Task: estimate the derived from AMSET without the carriers' screening of phonons (r2SCAN's bands fitted to HSE06's, with spin-orbit coupling), and from the phonons' Boltzmann equation (r2SCAN) result for zinc-blende GaP (space group F-43m).
Answer: peak figure of merit with electrons at 600 K for the lattice scaled from 300 K 0.069

Q: What does derived from AMSET without the carriers' screening of phonons (r2SCAN's bands fitted to HSE06's, with spin-orbit coupling), and from the phonons' Boltzmann equation (r2SCAN) give for LaHfSbO6 (space group P312)?
A: The peak figure of merit with electrons at 600 K for the lattice scaled from 300 K is 0.0268.

Q: What does derived from AMSET without the carriers' screening of phonons (r2SCAN's bands fitted to HSE06's, with spin-orbit coupling), and from the phonons' Boltzmann equation (r2SCAN) give for Mg2ZnTe3 (space group Cc)?
A: The peak figure of merit with electrons at 600 K for the lattice scaled from 300 K is 0.0498.

Q: What does derived from AMSET without the carriers' screening of phonons (r2SCAN's bands fitted to HSE06's, with spin-orbit coupling), and from the phonons' Boltzmann equation (r2SCAN) give for ZnSiAsP (space group I212121)?
A: The peak figure of merit with electrons at 600 K for the lattice scaled from 300 K is 0.2079.

Task: estimate the derived from AMSET without the carriers' screening of phonons (r2SCAN's bands fitted to HSE06's, with spin-orbit coupling), and from the phonons' Boltzmann equation (r2SCAN) result for CsLiZnS2 (space group I-4m2).
Answer: peak figure of merit with electrons at 600 K for the lattice scaled from 300 K 0.0797

Task: estimate the derived from AMSET without the carriers' screening of phonons (r2SCAN's bands fitted to HSE06's, with spin-orbit coupling), and from the phonons' Boltzmann equation (r2SCAN+rVV10) result for MgHg2Cd2Te5 (space group I-4m2).
Answer: peak figure of merit with electrons at 600 K for the lattice scaled from 300 K 0.53

Task: estimate the derived from AMSET without the carriers' screening of phonons (r2SCAN's bands fitted to HSE06's, with spin-orbit coupling), and from the phonons' Boltzmann equation (r2SCAN) result for MgP2 (space group I4122).
Answer: peak figure of merit with electrons at 600 K for the lattice scaled from 300 K 0.131

Task: estimate the derived from AMSET without the carriers' screening of phonons (r2SCAN's bands fitted to HSE06's, with spin-orbit coupling), and from the phonons' Boltzmann equation (r2SCAN) result for Cd3Te2S (space group P3m1).
Answer: peak figure of merit with electrons at 600 K for the lattice scaled from 300 K 0.128

Q: What does derived from AMSET without the carriers' screening of phonons (r2SCAN's bands fitted to HSE06's, with spin-orbit coupling), and from the phonons' Boltzmann equation (r2SCAN+rVV10) give for AgCd2GaSe2S2 (space group Cm)?
A: The peak figure of merit with electrons at 600 K for the lattice scaled from 300 K is 0.389.

Task: estimate the derived from AMSET without the carriers' screening of phonons (r2SCAN's bands fitted to HSE06's, with spin-orbit coupling), and from the phonons' Boltzmann equation (r2SCAN+rVV10) result for zinc blende cadmium(II) telluride (space group F-43m) (temperature: 300).
Answer: peak figure of merit with electrons at 600 K for the lattice scaled from 300 K 0.114

Q: What does derived from AMSET without the carriers' screening of phonons (r2SCAN's bands fitted to HSE06's, with spin-orbit coupling), and from the phonons' Boltzmann equation (r2SCAN) give for Mg3ZnS4 (space group P-43m)?
A: The peak figure of merit with electrons at 600 K for the lattice scaled from 300 K is 0.0199.

Q: What does derived from AMSET without the carriers' screening of phonons (r2SCAN's bands fitted to HSE06's, with spin-orbit coupling), and from the phonons' Boltzmann equation (r2SCAN+rVV10) give for AgHg2AlTe4 (space group I-42m)?
A: The peak figure of merit with electrons at 600 K for the lattice scaled from 300 K is 0.569.